individual H₂O molecule on an unsupported graphene monolayer containing a single-ring six-vacancy cluster with 6 N_C substitutions on its rim, dissociated and chemisorbed
functional: r2SCAN+rVV10
remark: one such state, which may not be the lowest
COM distance from the sheet midplane: 0.01 Å
lateral center-of-mass offset from the defect center: 1.47 Å
Bader charge of the molecule's atoms together: 0.55 e
distance between the closest pair of molecule O and sheet N atoms: 1.32 Å
distance between the closest pair of molecule H and sheet N atoms: 1.03 Å
longest O-H distance between the molecule's formerly bonded atoms: 1.708 Å

one HF molecule on free-standing monolayer h-BN with a six-atom hole (one ring) whose 6 rim atoms each carry one H, in its physisorption well
functional: r2SCAN+rVV10
COM distance from the sheet midplane: 2.48 Å
lateral center-of-mass offset from the defect center: 2.07 Å
angle between the line from the molecule's F to its H and the normal that points away from the sheet: 156 degrees
net charge of the molecule from Bader analysis: -0.06 e
distance between the closest pair of molecule H and sheet N atoms: 1.79 Å
F-H bond length in the molecule: 0.952 Å